HSE06@PBE gives NaRb$_3$H$_4$ in Fmm2, no. 42 a calculated band gap E$_g$ of 3.63 eV.

Experimentally, In2O3 (Ia-3) has a band gap of 2.6 eV. PBE+D3 predicts that bixbyite In$_2$O$_3$ in Ia$\bar{3}$, no. 206 has a calculated band gap E$_g$ of 0.94 eV.

Experiment gives MgSiO3 (enstatite, Pbca) a band gap of 8.8 eV (300 K, normal-incidence specular reflectance). DFT (PBEsol) gives MgSiO$_3$ in C2/m, no. 12 a calculated band gap E$_g$ of 4.54 eV.

DFT (r2SCAN) gives cubic PbTiO$_3$ in Pm$\bar{3}$m, no. 221 a calculated band gap E$_g$ of 1.96 eV.